DFT results

When TiRhGa in P63/mmc is calculated with DFT (r2SCAN), the computed band gap is 0.00 eV.
When the Ag-Al compound Ag5Al2 in P-1 is calculated with DFT (r2SCAN), the mean Bader basin volume (Ag) is 18.5 Å³ and the mean Bader basin volume (Al) is 11.8 Å³.
When the La-Pd-Zn compound La2PdZn3 in Fmmm is calculated with DFT (r2SCAN), the unscreened plasma energy of free electrons is 3.76 eV, the least unscreened plasma energy over polarisations is 3.29 eV, the lowest plasmon is 11.95 eV, the plasmonic quality −ε1/ε2 at 633 nm is 1.0, the sunlight absorbed by an opaque piece is 32 % and the daylight through a 10 nm film is 39 %.
When the Co-Pd-Pt compound Co2Pd2Pt in Immm is calculated with DFT (r2SCAN), the magnetisation is 0.89 T and the spin polarisation at Fermi level is -62 %.
When inverse spinel magnesium gallium oxide in Imma is calculated with DFT (r2SCAN), the electron mass (along a) is 0.27 m_e, the electron mass (along c) is 0.29 m_e and the electron mass (along b) is 0.31 m_e.
We ran DFT (r2SCAN) on the magnesium gallium silicide Mg6GaSi in Amm2 and found that its resistivity times mean free path along worst axis is 15.9 ×10⁻¹⁶ Ω m².
When Li2Sn(OH)6 (lithium hexahydroxostannate) in P21/c is calculated with r2SCAN shifted to the HSE06 gap, the refractive index at 589 nm (along b) is 1.60, the refractive index at 589 nm (perpendicular to the ab plane) is 1.60 and the refractive index at 589 nm (along a) is 1.62.
When PtSeO3 in C2/m is calculated with hybrid DFT (HSE06), the computed least direct gap is 2.14 eV, the computed band gap with spin-orbit coupling is 2.00 eV and the computed least direct gap with spin-orbit coupling is 2.03 eV.
We ran r2SCAN+rVV10 on C6H4CuN4O2 in P212121 and found that its mean Bader basin volume (Cu) is 10.1 Å³, its mean Bader basin volume (C) is 9.5 Å³, its mean Bader basin volume (O) is 14.9 Å³, its mean Bader basin volume (N) is 13.5 Å³ and its mean Bader basin volume (H) is 6.2 Å³.
We ran DFT (r2SCAN) on the strontium cerium protactinium oxide Sr2CePaO6 in P21/c and found that its net moment is 0.10 μB per atom.
When DyNi(SO4)(OH)3 in Pnma is calculated with r2SCAN+U, the mean spins with what they induce (Ni) is 2 μB.
We ran r2SCAN+rVV10 on Tl6ICl5 in C2/m and found that its nearest neighbours (Tl–Cl) is 3.06 Å and its nearest neighbours (Tl–I) is 3.39 Å.
When the Y-Fe-Al compound Y2FeAl3 in R-3m is calculated with DFT (r2SCAN), the mean Bader basin volume (Y) is 16.6 Å³, the mean Bader basin volume (Fe) is 21.4 Å³ and the mean Bader basin volume (Al) is 20.7 Å³.
We ran hybrid DFT (HSE06) on the lanthanum cobalt gallium oxide La2CoGaO6 in R-3 and found that its computed least direct gap is 3.68 eV and its computed band gap with spin-orbit coupling is 3.67 eV.
We ran r2SCAN+rVV10 on the copper manganese indium selenide CuMnIn2Se4 in I-42m and found that its shear modulus is 7.9 GPa, its Young's modulus is 22.4 GPa, its Poisson ratio is 0.42, its density is 5.27 g/cm³, its hydrostatic bulk modulus is 48.4 GPa and its universal anisotropy index is 0.88.
When the sodium aluminum chromium sulfide Na3AlCr2S6 in C2/m is calculated with hybrid DFT (HSE06), the computed least direct gap is 2.82 eV.
When DySe (dysprosium monoselenide) in Fm-3m is calculated with DFT (r2SCAN), the interband ε2 (0.5 eV) is 4.1, the interband ε2 (0.75 eV) is 2.1, the interband ε2 (1 eV) is 2.0, the interband ε2 (1.25 eV) is 1.8, the interband ε2 (1.5 eV) is 1.7 and the interband ε2 (2 eV) is 1.4.
When the tantalum molybdenum boride TaMoB4 in Immm is calculated with DFT (r2SCAN), the volume is 8.9 Å³ per atom.
We ran r2SCAN+rVV10 on Sr2GaSbP in P21/m and found that its shear modulus is 17.4 GPa, its Young's modulus is 45.0 GPa, its Poisson ratio is 0.29, its density is 4.42 g/cm³, its hydrostatic bulk modulus is 35.1 GPa and its universal anisotropy index is 0.30.
We ran DFT (r2SCAN) on YFe2AsN in Cmcm and found that its quadrupole coupling size (As) is 1.07 MHz, its highest NQR line (As) is 0.536 MHz, its field gradient Vzz (N) is 0.78 ×10²¹ V/m², its field gradient's asymmetry (N) is 0.59, its quadrupole coupling size (N) is 0.385 MHz and its highest NQR line (N) is 0.346 MHz.
When the Sc-Pd-Zn compound ScPd15Zn4 in P4/mmm is calculated with DFT (r2SCAN), the unscreened plasma energy of free electrons is 4.38 eV, the least unscreened plasma energy over polarisations is 3.76 eV, the plasmonic quality −ε1/ε2 at 633 nm is 0.18, the sunlight absorbed by an opaque piece is 34 %, the daylight through a 10 nm film is 23 % and the width of hyperbolic range is 0.00 eV.
We ran hybrid DFT (HSE06) on the thallium lead technetium chloride Tl2PbTcCl8 in P-1 and found that its computed band gap is 2.30 eV.
When AlTiO3 in P1 is calculated with r2SCAN+U, the electrons per atom (filled shells, Al 3p) is 0.6, the band centre from the valence band top (filled shells, Al 3p) is -6.44 eV, the electrons per atom (filled shells, Ti 3d) is 2.1, the band centre from the valence band top (filled shells, Ti 3d) is -3.38 eV, the electrons per atom (filled shells, O 2p) is 5.1 and the band centre from the valence band top (filled shells, O 2p) is -5.15 eV.
When the rubidium yttrium neptunium sulfide Rb3YNp2S6 in C2/m is calculated with r2SCAN+rVV10, the other spins edge below the valence band top is 2.12 eV and the other spins edge above the conduction band bottom is 0.34 eV.